A Hf atom (bonded to 4 N, and to 3 N of the surface) of intact adsorbed Hf(NEtMe)4 on pristine β-Si₃N₄(0001) (coverage 0.67 per nm²) was studied in r²SCAN ΔSCF on r²SCAN+rVV10 geometries (remark: not checked against measurements; the surface is metastable, as it has a lower form; partly dissociated, with a bond stretched by over 18%; less sure, as electrons probably drifted into a level that the hole pulls down; less sure for a transition metal in a compound), where its Hf 4f7/2 core-level shift with respect to Hf bound to 4 N in gas-phase TEMAH equals 1.99 eV and its final-state term of the Hf 4f7/2 CLS (total minus initial-state part) relative to Hf bonded to 4 N in gaseous TEMAH equals -1.23 eV.
The S_As-Vac_Ga associate in GaAs (charge -2, C3v symmetry, local vibrational mode: the only one, 2-fold degenerate) was studied in DFT (r2SCAN) (remark: may lie within the host's longitudinal optical band), where its harmonic vibrational frequency equals 298 cm-1, its harmonic vibrational frequency (64-site supercell, single k-point) equals 300 cm-1 and its harmonic frequency with ³⁴S substituted for the defect's ³²S equals 292 cm-1.
Within r²SCAN with half a core hole, an O atom (neighbours Zn at 1.95 Å (which has 4 O), Zn at 1.96 Å (3 O), Zn at 2.05 Å (3 O), In at 2.13 Å (5 O); 3.35 Å from the defect) at an O vacancy (charge 0; the missing O was bonded to 1 In and 2 Zn; nearest metals Zn at 1.6 Å, In at 1.8 Å, Zn at 2.1 Å, Zn at 3.8 Å and In at 4.0 Å) in amorphous InGaZnO4 of low density (5.24 g/cm³) (1 eV broadening, energy scale calibrated to ZnO's measured peak) (remark: such values missed their lab check; a learned potential made the glass) is found to have a rising-edge energy at 0.25 Mb in the O K-edge absorption spectrum of 531.45 eV, a center of mass of the O K-edge XAS spectrum between 528 and 548 eV of 538.86 eV, a X-ray absorption peak energy E_p (O K edge, 1st of 4 peaks) of 534.7 eV, an energy of the 2nd of 4 peaks in the O K-edge XANES of 538.3 eV, an energy position of peak 3 of 4 in the O K-edge absorption spectrum of 539.7 eV and an O K-edge XANES peak energy (peak 4 of 4) of 544.3 eV.
Au_B in zinc-blende BP (F4̄3m, #216) was studied in hybrid DFT (HSE06) (remark: spin-orbit coupling matters here, and is left out; less sure for a partly filled d or f shell), where its (1+/0) defect level above the top of the valence band equals 0.54 eV, its (1+/0) defect level below the bottom of the conduction band equals 1.42 eV, its (0/1-) defect level above the top of the valence band equals 1.15 eV and its (0/1-) defect level below the bottom of the conduction band equals 0.81 eV.
Zr_Ba in rhombohedral BaTiO₃ was studied in DD-RSH-CAM (remark: not converged with the cell's size; less sure for a partly filled d or f shell), where its (2+/1+) defect level above the top of the valence band equals 3.82 eV and its (2+/1+) defect level below the bottom of the conduction band equals 1.37 eV.
the reaction Mo(CH2CHCH2)Cp(CO)2* → Mo(cyclo[CCHCHCHCH])(CH2CHCH2)(CO)2* + H* on Mo(321) was studied in optB88-vdW//rev-vdW-DF2 (remark: the same calculation in rev-vdW-DF2 missed its lab check; an adsorbate's ring lies on the surface, and has nearly left its metal), where its activation barrier relative to the adsorbed reactant equals 1.02 eV.
Within one-shot HSE06 on r²SCAN+rVV10 orbitals and geometries, a slab model of the monoclinic Hf₀.₅Zr₀.₅O₂ (1̄11) surface (P21/c, free-standing, 6 cation layers) (Hf and Zr in alternate planes, bare, doped with 1 N for O and 1 F for O per 44 Å² cell, dopants in the outermost cation layer) (remark: not checked against measurements; the k-mesh can miss a band edge) is found to have a depth of the valence band maximum below the vacuum level of the face near the dopants of 7.19 eV, an IP (far surface) of 7.58 eV, an E_vac − E_CBM at the surface near the dopants of 2.06 eV, an electron affinity (EA) at the face farther from the dopants of 2.45 eV and a computed bandgap (counting any surface states) of 5.13 eV.
Within PBEsol ΔSCF on r²SCAN geometries, Hg_Ge in rutile GeO₂ (charge -2, atom: O with 2 Ge at 1.79 to 1.80 Å and 1 Hg at 2.19 Å, 2.2 Å from the defect) (remark: such values missed their lab check) is found to have an O 1s core-electron binding energy shift (ΔCEBE) relative to the pristine lattice of -1.70 eV.
Within DFT (r2SCAN), Pdᵢ in CuAu-I GaAlAs₂ (an ordered alloy) (remark: the spin is unsure; a lower state may be missing) is found to have a number of unpaired electrons (q = +1) of 1, a number of unpaired electrons (q = 0) of 0.0 and a m_loc(Pd), q = +1, PAW-sphere projection of 0.32 μB.
One impact of a neutral 25 eV Ar atom on α-cristobalite SiO₂(101) slab with 4.9 OCH₃ per nm² on its surface (incident along the normal, on a line that passes 2.00 Å from H 1.9 Å above the top and 1.51 Å from H 0.6 Å above the top, slab at 0 K, at the moment of the greatest force on the projectile) was studied in r²SCAN molecular dynamics (remark: the total energy wasn't well conserved; one trajectory, not a mean), where its kinetic energy carried by the projectile equals 2.13 eV.
the reaction Ir(cod)(Cp)* → Ir(cyclo[CCH2CH2CHCHCH2CH2CH])(Cp)* + H* on Ir(211) precovered with 1.6 (Cp) per nm² (1.82 nm² cell, cod: 1,5-cyclooctadiene) was studied in r²SCAN+rVV10//rev-vdW-DF2 (remark: the same calculation in rev-vdW-DF2 missed its lab check on clean surfaces' barriers; an adsorbate's ring lies on the surface, and has nearly left its metal; the barrier may be far too high, as the path may not begin at the reactant's lowest pose), where its activation barrier relative to the adsorbed reactant equals 0.75 eV.
Within hybrid DFT (HSE06), vanadium on Sn's site in free-standing monolayer 1T-SnS2 (remark: a hybrid suits the metal reservoir poorly; not checked against measurements) is found to have a neutral formation energy E_form (μ_V from bcc V, μ_Sn from α-Sn) of -1.19 eV.
Within PBEsol on r²SCAN+rVV10 geometries, a short-circuited W(110)/Hf₀.₅Zr₀.₅O₂(001)/W(110) capacitor with a polar Pca2_1 film (8 cation planes thick, ordered alloy, bcc W strained to fit the film, abrupt single-domain model, polarization counted from cubic fluorite, with Sc in place of all the outermost cations and 1/2 O removed for each outermost cation at its top interface, polarized toward the top interface) (remark: not checked against measurements; the film became distorted at an interface) is found to have a change in electron barrier height at the top interface relative to the stoichiometric interface of -1.10 eV.
Within DD-r²SCAN, the Se_Si-Zn_Si associate in Si (net spin 1 μB at charge +1 and 0 μB at charge 0) (remark: such values missed their lab check) is found to have an effective vibrational energy ħΩ of the charge +1 state along the +1/0 configuration coordinate of 23 meV, a Franck–Condon energy E_FC in final charge state 0, from the ground-state geometry of initial charge state +1 of 0.11 eV, a Huang-Rhys parameter for charge state 0, from the relaxed geometry of charge state +1 of 4.2, an effective vibrational energy ħΩ of the charge 0 state along the +1/0 configuration coordinate of 27 meV and a free-to-bound emission linewidth at 0 K (electron capture in charge state +1) of 0.14 eV.
Within r²SCAN+rVV10, the reaction BH3 → BH2* + H* (dissociative adsorption) on clean Rh(111) (0.99 nm² cell) (remark: other bonds change too; r2SCAN+rVV10's magnetism here may be an artefact; the saddle covers only a later part of the step) is found to have a ZPE contribution to the surface reaction barrier E_a, referenced to the adsorbed reactant of -0.06 eV and a zero-point energy correction to the transition-state energy relative to the separated reactants of -0.05 eV.
Within r²SCAN+rVV10, the reaction Ga* + 3 F* + 2 Htfac(g) → Ga vacancy + GaF(tfac)2(g) + 2 HF(g) (tfac = trifluoroacetylacetonate) at a top Ga atom (originally bonded to 5 F) on fivefold site on the (011̄2) surface of GaF₃ (2.01 nm² cell) (remark: this method missed its lab check on which materials etch) is found to have an overall reaction energy per removed atom of 3.69 eV.
Within r²SCAN on r²SCAN+rVV10 geometries, intact adsorbed Si2H6 on bare monoclinic-phase HfO₂ (001) substrate (coverage 0.95 per nm²) (remark: the surface is metastable, as it has a lower form; at best metastable, as a reacted form is lower; a bond of the surface opens) is found to have an adsorbate-induced VL shift vs. the surface before adsorption of -0.26 eV.
An N atom (bonded to 2 C and Si, and to Ti of the surface) of intact adsorbed trimethyl(pyrrolidino)silane on hydroxylated anatase TiO₂(001) surface (4.7 terminal OH/nm²) (coverage 0.78 per nm²) was studied in HSE06 ΔSCF on r²SCAN+rVV10 geometries (remark: its lab check passed, but had no case like this; the real surface's full reconstruction is left out; at best metastable, as a reacted form is lower), where its N 1s core ionization energy (relative to the vacuum level of the surface with no adsorbate, calibrated using one experimental peak) equals 404.00 eV.
An In atom (bonded to 5 O; 2.74 Å from the defect) at an O vacancy holding two H (charge 0; as one H on metal and a hydroxyl; the missing O was bonded to 2 In and 1 Ga; nearest metals Ga at 1.9 Å, In at 2.3 Å, In at 2.5 Å, Zn at 3.2 Å and Zn at 3.8 Å) in amorphous In-Ga-Zn-O (In:Ga:Zn = 5:1:6) was studied in DFT (r2SCAN) (remark: not checked against measurements; a learned potential made the glass; it may ionize in a larger cell; with the core hole its sign may differ), where its initial-state chemical shift of the In 1s binding energy from its mean in the defect-free film equals 0.29 eV and its defect-induced initial-state shift in the In 1s binding energy of the same atom equals 0.32 eV.
Within optB86b-vdW on r²SCAN geometries, platinum diffusing by the vacancy mechanism in ZrC (Fm3̄m, #225) (on C's site, paired with a vacancy of C) (remark: the same calculation in r2SCAN missed its lab check) is found to have an E_a for diffusion at constant c_v of 3.22 eV.
The B_Ga-Nᵢ associate in GaN (charge -1, Cs symmetry, local vibrational mode: the 8th highest of 10, in a phonon gap) was studied in DFT (r2SCAN), where its fractional contribution of the defect's boron atom to the kinetic energy of the mode equals 0.55, its normalized kinetic energy distribution (KED) weight in the mode for a neighboring N atom 1.70 Å away from the defect's B equals 0.12, its normalized kinetic energy distribution (KED) weight in the mode for a neighboring N atom 1.69 Å away from the defect's B equals 0.11, its fraction of the mode's kinetic energy on a nearby N atom equals 0.02 and its angle between the c axis and the displacement of the defect B atom equals 86 deg.
Within PBEsol on HSE06 geometries, the Hf_Al-Mg_Al associate in theta-Al₂O₃ (C2/m, #12) (charge +1, spin 1/2, on the Al site with 6 O at a mean 1.93 Å and the Al site with 6 O at a mean 1.93 Å, about C1 symmetry, nucleus: Hf with 6 O at 1.96 to 2.16 Å, part of the defect, 4.69 Å from the atom with the most spin) (remark: HSE06, which gave the structure, may spread the hole too far) is found to have a Voronoi spin population of the atom of 0.000 electrons.
Within G0W0@ωB97X-D3(BJ)//ωB97X-D3(BJ), gaseous Mo(iPrCp)2H (name: hydridobis(isopropylcyclopentadienyl)molybdenum) (remark: not checked against measurements) is found to have an ionisation energy of occupied level 7, counted from the highest, degenerate levels grouped of 9.4 eV, an ionisation energy of occupied level 8, counted from the highest, degenerate levels grouped of 9.5 eV, an ionisation energy of occupied level 9, counted from the highest, degenerate levels grouped of 11.7 eV, an ionisation energy of occupied level 10, counted from the highest, degenerate levels grouped of 11.7 eV, an ionisation energy of occupied level 11, counted from the highest, degenerate levels grouped of 12.0 eV and an ionisation energy of occupied level 12, counted from the highest, degenerate levels grouped of 12.7 eV.
Zr on Ga's site next to interstitial O in beta-Ga2O3 (C2/m) (charge +1, on the Ga site with 6 O at 1.94 to 2.07 Å and the O site with 3 Ga at 1.84 to 1.94 Å) was studied in DFT (r2SCAN) (remark: such values missed their lab check), where its initial-state O 1s core-level shift ΔE_B with respect to the perfect crystal for the atom at 1.1 Å from the defect centre equals 2.28 eV, its initial-state O 1s core-level shift ΔE_B with respect to the perfect crystal for the atom at 1.5 Å from the defect centre equals 2.68 eV, its O 1s binding energy shift from the defect-free crystal in the initial-state approximation, for one atom 2.2 Å from the defect centre (lower value of 2 site types at this distance) equals 0.34 eV, its initial-state O 1s core-level binding energy shift relative to the pristine crystal for an atom 2.2 Å from the defect center (higher value of 2 inequivalent site types at that distance) equals 0.59 eV, its initial-state O 1s core-level shift ΔE_B with respect to the perfect crystal for the atom at 2.6 Å from the defect centre equals 0.41 eV and its initial-state O 1s core-level shift ΔE_B with respect to the perfect crystal for the atom at 2.7 Å from the defect centre equals 0.49 eV.